Formula & Symmetry & Functional & Remark & ΔH$_f$ [eV atom⁻¹] \\
\hline
CoRu & Pm-3m & PET-OMat-S (machine-learned potential) & - & 0.33 \\
Fe2As3O10 & P21/m & PBE+U & - & -1.64 \\
Ge$_5$S$_2$Se$_3$ & R-3m & PET-OMat-S (machine-learned potential) & - & -0.20 \\
CdH4Pb & P4/mmm & PET-MAD-S 1.6 (machine-learned potential) & - & 0.47 \\
PbCaZr$_2$O$_6$ & P4/mmm & SevenNet-l3i5 (machine-learned potential) & - & -2.72 \\
ScPb2NbO6 & P4/mmm & revPBE & doubtful: it includes the strain energy of another functional's geometry & -2.27 \\
HfWSi & P3m1 & vdW-DF2 & - & 0.13 \\
CuInAsCl & R3m & PBE+D3(BJ) & - & -0.08 \\